Calculated properties

Calculations on Sc4P3 (I-43d) with r2SCAN meta-GGA yield a nearest-neighbour bond length d(Sc–P) of 2.61 Å.
With r2SCAN meta-GGA, we obtain for triclinic CuF8KPd2 (P-1) a nearest-neighbour bond length d(Cu–F) of 1.89 Å, a nearest-neighbour bond length d(Pd–F) of 1.93 Å and a nearest-neighbour bond length d(K–F) of 2.54 Å.